First-principles data

| Crystal | Symmetry | Case | Theory | Remark | Result |
|---|---|---|---|---|---|
| hydroxylated (-111) face of monoclinic-phase HfO2 bearing 2.3 terminal and 2.3 bridging OH groups per square nanometer | - | C atom (in C6H16HfN2; bonded to 3 H and C; C-C 1.52 Å) of the adsorbed product of the step O-H* + O-Hf(NEtMe)3* → (O)2Hf(NEtMe)2* + HNEtMe (earlier: Hf(NEtMe)4 binds at O-H and loses NEtMe as HNEtMe), areal coverage of 0.76 per square nanometer | r2SCAN on r2SCAN+rVV10 geometries | the product may have lower forms | Bader charge of C (ground state) -0.06 e; Bader charge of C (with the core hole, counting its charge) -1.14 e; adsorbate's gain of Bader electrons with the core hole (which overstates the charge transfer) 0.13 |
| amorphous SiO2 with 4.1 OH per 100 Å² of surface | - | reaction O-[C5H13O2Si]* + Hf(NMe2)4 → O-Hf(NMe2)3* + [C5H13O2Si]NMe2 (Hf(NMe2)4 = tetrakis(dimethylamido)hafnium) at a full inhibitor layer of trimethoxy(propyl)silane (bound by Si(nPr)(OMe)3 + H* → SiC5H13O2* + CH4O; 2.8 per nm²), less one molecule per cell,, 1.45 nm² supercell, gas pressure 10 Pa | transition-state theory on ωB97M-V//r2SCAN+rVV10 | not checked against measurements; an unconfirmed saddle; one patch of a glass that a learned potential made; the slab has a lower form; with estimated vibrations | log10 of the net rate per site in s⁻¹, ignoring competing reactions (150 °C) -15.8; log10 of the net rate per site in s⁻¹, ignoring competing reactions (250 °C) -13.6; log10 of the net rate per site in s⁻¹, ignoring competing reactions (350 °C) -12.1 |
| Ti2AlC | P63/mmc | Si diffusion by exchange with a vacancy, replacing aluminum, with an aluminum-site vacancy as its partner | RPBE on r2SCAN geometries | the same calculation in r2SCAN missed its lab check | activation energy of diffusion at a fixed vacancy concentration 0.75 eV |
| gaseous CoS2⁺ | - | quintet, rearranged, cation of: cobalt disulfide | ωB97X-D3(BJ) | a ground state's spin is unsure | Hirshfeld charge on the Co atom 0.68 e; Hirshfeld charge on each S atom 0.16 e; Hirshfeld spin population on the Co atom 2.45; Hirshfeld spin population on each S atom 0.78 |
| the reaction SiHI* → SiI* + H* on Si-terminated TaSi2(10-12) | - | - | RPBE//rev-vdW-DF2 | not checked against measurements | reaction energy (each species adsorbed separately) -0.27 eV |
| dissociation of an isolated SnClI molecule into SnCl and I⁻ upon capture of a free electron | - | - | B2GP-PLYP-D3(BJ)//ωB97X-D3(BJ) | not checked against measurements | thermochemical threshold energy at 0 K -0.14 eV |
| (31-40)-plane 180° domain wall of wz-LiI | - | IDB* with kinks 3.5 u.c. apart, migration step = shift of the existing kinks, +3% biaxial strain ⊥ c | r2SCAN+rVV10 | not checked against measurements; small changes of the gap are unreliable | calculated band gap (of a single domain, on the supercell's k-mesh) 4.79 eV; calculated band gap (with the walls, on the supercell's k-mesh) 4.77 eV; valence band edge relative to a single domain's 0.02 eV; conduction band edge relative to a single domain's 0.00 eV |
| H/Si(111) at a coverage of one H on every top-layer Si atom | - | etch step (*Si)SiBr3 + HCl(g) → *SiH + SiBr3Cl(g) (HCl breaking the last Si-Si back bond), cell area 1.15 nm² | HSE06-D3(BJ)//r2SCAN+rVV10 with a ωB97M-V cluster correction | not checked against measurements | adsorption energy before reaction (negative if bound) -0.21 eV; reaction energy (from the separated reactants to the separated products) -0.27 eV; reaction energy (from the separated reactants to the adsorbed products, before desorption) -0.58 eV; desorption energy of the gaseous product 0.31 eV |
| amorphous phase of In-Ga-Zn-O with 1:2:1 cation stoichiometry | - | O atom (of a hydroxyl; neighbours Ga at 1.87 Å (which has 4 O), Zn at 1.98 Å (4 O); H at 0.987 Å; 0.99 Å from the defect) at interstitial H (charge +1; as a hydroxyl; nearest metals Zn at 2.4 Å, Ga at 2.4 Å, In at 2.4 Å, Ga at 2.8 Å and In at 2.8 Å) | r2SCAN with a full core hole | such values missed their lab check; a learned potential made the glass | shift of the onset of the O K-edge absorption (relative to the same atom without the defect) 1.76 eV; shift of the centroid of the O K-edge absorption (relative to the same atom without the defect) 0.98 eV |
| the gas-phase reaction In(tBu)3 → In(tBu)2 + tBu | - | - | a collision-limit estimate on PBE0-D3(BJ) | not checked against measurements | log10 of an upper bound on the high-pressure rate constant in s⁻¹ (200 °C) 0.5; log10 of an upper bound on the high-pressure rate constant in s⁻¹ (300 °C) 4.1; log10 of an upper bound on the high-pressure rate constant in s⁻¹ (400 °C) 6.6 |
| P42/nmc tetragonal ZrO2, Zn on 3.12% of cation sites, compensating O vacancies on 1.56% of O sites | - | ε_xx = ε_yy = -2% referred to the polar phase's (001) plane, this phase's own lowest-energy orientation, one SQS realization, Zr31ZnO63 | r2SCAN+rVV10 | not checked against measurements | mean optical permittivity 5.06 |
| 4-atom cobalt cluster on the bare (001) face of β-Mo2N | - | - | DFT (PBEsol) | the same calculation in r2SCAN+rVV10 missed its lab check; reactions weren't searched for, so a lower one may exist | energy of a form that breaks surface bonds, relative to the lowest intact form -0.32 eV |